First-principles data

When a Ga vacancy near the interface of Si3N4 on polar Al0.25Ga0.75N (depth 5.8 Å into Al0.25Ga0.75N from interface 1 (metal-face Al0.25Ga0.75N(0001)/Si3N4 interface), bonded to 4 N) is calculated with r2SCAN (remark: one site in one model; the same calculation in HSE06 missed its lab check), the ε(0/-1) − E_VBM, Al0.25Ga0.75N is 1.13 eV, the ε(-1/-2) − E_VBM, Al0.25Ga0.75N is 1.48 eV and the ε(-2/-3) − E_VBM, Al0.25Ga0.75N is 1.96 eV.
When the Al_Si defect near the interface of SiO2 with the polar faces of Al0.25Ga0.75N (interface 2 between Al0.25Ga0.75N (N face, (000-1)) and amorphous SiO2, 5.7 Å into the SiO2, 4 O nearest neighbours) is calculated with HSE06 (remark: one site in one model; this method missed its lab check), the ε(0/-1) − E_VBM, Al0.25Ga0.75N is 0.68 eV, the (0/-1) charge transition level below the CBM of Al0.25Ga0.75N is 3.04 eV, the Fermi level above the amorphous SiO2 VBM at which charge states 0 and -1 have equal formation energy is 1.51 eV and the (0/-1) charge transition level below the CBM of amorphous SiO2 is 5.96 eV.